DFT results

Rb$_{2}$Sb$_{2}$SSe$_{3}$ [P1]
functional: DD-RSH-CAM
calculated width of the largest electronic gap close to E$_{F}$: 2.747 eV
calculated HOMO-LUMO energy gap ΔE$_{HL}$: 2.747 eV

CoFe$_{6}$(0 0 1) surface [I4/mmm], film 9.8 angstroms in thickness
functional: r2SCAN
workfunction: 3.69 eV

NiScC$_{2}$(1 0 0) surface [P4/nmm], film 5.0 angstroms in thickness
functional: HSE06
workfunction: 3.68 eV

Sn$_{2}$Si$_{5}$GeC$_{2}$ [Cm]
functional: BLYP
remark: doubtful: it includes the strain energy of another functional's geometry
E$_{mix}$ (ref. SnSi$_{3}$C and SnGe$_{3}$C, both Cm): -33.53 meV atom⁻¹